DFT results

formula; symmetry; system; functional; remark; result
gas-phase reaction CrBr3 → CrBr2 + Br; -; -; a collision-limit estimate on r2SCAN-D4//PBE0-D3(BJ); not checked against measurements; "maximum possible log10 k∞ at 200 °C, k∞ in s⁻¹ -11.7; maximum possible log10 k∞ at 300 °C, k∞ in s⁻¹ -6.7; maximum possible log10 k∞ at 400 °C, k∞ in s⁻¹ -3.2"
NbC; Fm-3m; point defect Al_C; RPBE on r2SCAN geometries; "not checked against measurements; the ideal crystal is unstable in this method"; E_sol(Al), μ_Al = E_bulk(Al), μC = E(diamond) 4.44 eV